{"formula": "cubic TiN(100)/cubic ScAuSn(100) stack", "xc": "r²SCAN+rVV10", "remark": "this method failed a lab check: work of separation", "work of separation W_sep [J/m^2]": 1.19}
{"formula": "P42/mnm MgF2(110) on P63/mmc Al5C3N(0001)", "xc": "r²SCAN+rVV10", "work of separation W_sep [J/m^2]": 0.562, "shortest interfacial contact distance [Å]": 2.01, "interface dipole [eV]": -0.295}
{"formula": "cubic Ag(100)/cubic SrO(100) stack", "xc": "r²SCAN+rVV10", "remark": "this method failed a lab check: work of separation", "work of separation W_sep [J/m^2]": 0.686}
{"formula": "cubic TmAu(110)/orthorhombic Cu₂GeTe₃(010) stack", "xc": "r²SCAN+rVV10", "work of separation W_sep [J/m^2]": 1.49, "shortest interfacial contact distance [Å]": 2.63, "contact potential difference Φ(film) − Φ(substrate) [eV]": -1.01}
{"formula": "cubic ScPdSb(110)/cubic Xe(100) stack, fit 2", "xc": "r²SCAN+rVV10", "work of separation W_sep [J/m^2]": 0.210, "shortest interfacial contact distance [Å]": 3.25, "interface dipole [eV]": 1.07}
{"formula": "cubic Pt(100)/monoclinic ZrSe₃(001) stack", "xc": "r²SCAN+rVV10", "remark": "this method failed a lab check: work of separation", "work of separation W_sep [J/m^2]": 1.69}
{"formula": "tetragonal AlInP₂(112) [zincblende (110)]/cubic RbCaF₃(110) stack", "xc": "r²SCAN+rVV10", "work of separation W_sep [J/m^2]": 1.01, "shortest interfacial contact distance [Å]": 1.75, "interface dipole [eV]": 1.01}
{"formula": "hexagonal Ta₂GaC(0001)/tetragonal Hf₂Si(101) stack", "xc": "r²SCAN+rVV10", "work of separation W_sep [J/m^2]": 4.11, "shortest interfacial contact distance [Å]": 2.61, "contact potential difference Φ(film) − Φ(substrate) [eV]": 1.58}
{"formula": "P2/c MgWO4(110) on R-3m BaTiF6(01-12)", "xc": "r²SCAN+rVV10", "work of separation W_sep [J/m^2]": 1.24, "shortest interfacial contact distance [Å]": 2.03, "interface dipole [eV]": 2.15}
{"formula": "Pnnm CuSe2(001) on Cmc21 WP2(010)", "xc": "r²SCAN+rVV10", "work of separation W_sep [J/m^2]": 1.30, "shortest interfacial contact distance [Å]": 2.24, "contact potential difference Φ(film) − Φ(substrate) [eV]": 0.159}
{"formula": "P4/mmm TaRu(101) on Fm-3m Rh(110)", "xc": "r²SCAN+rVV10", "work of separation W_sep [J/m^2]": 5.32, "shortest interfacial contact distance [Å]": 2.41, "contact potential difference Φ(film) − Φ(substrate) [eV]": 0.0553}
{"formula": "hexagonal AlB₂(101̄1)/hexagonal BaAgSb(112̄0) stack", "xc": "r²SCAN+rVV10", "remark": "this method failed a lab check: work of separation", "work of separation W_sep [J/m^2]": 1.24}